DFT results

1. TlSn$_2$Br$_5$ [No. 140], (102) facet, terminated by Sn over Br, from the bulk band edges: HSE06 E$_{vac}$ − E$_{CBM}$ 3.5 eV
2. Y2MoO6 [C2/c], (100) surface, ending in O over O and Y, from the bulk band edges: HSE06 E$_{vac}$ − E$_{CBM}$ 3.5 eV
3. La(CN$_2$)F [No. 63], (110) facet, terminated by F over La, from the bulk band edges: HSE06 E$_{vac}$ − E$_{CBM}$ 2.2 eV
4. BaCaZnP2 [Cmc21], (100) surface, ending in BaCaZnP2 over BaCaZnP2, from the bulk band edges: HSE06 E$_{vac}$ − E$_{CBM}$ 2.6 eV
5. quadruple perovskite Al₄Mn₃YO₁₂, (211) facet, O-terminated, with MnAl (out of YMnAl₂) and O beneath, from the bulk band edges: r²SCAN+U E$_{vac}$ − E$_{CBM}$ 4.3 eV
6. ordered CuAlTe$_{1.5}$S$_{0.5}$ [No. 5], (110) facet, terminated by S over Al, from the bulk band edges: HSE06 E$_{vac}$ − E$_{CBM}$ 3.6 eV
7. AgIn$_2$SbTe$_2$ [No. 119], (001) facet, terminated by a half layer of Ag over Te, from the bulk band edges: HSE06 E$_{vac}$ − E$_{CBM}$ 4.6 eV
8. Ca$_3$Ga$_2$N$_4$ [No. 15], (100) facet, terminated by a half layer of Ca over CaN, from the bulk band edges: HSE06 E$_{vac}$ − E$_{CBM}$ -0.8 eV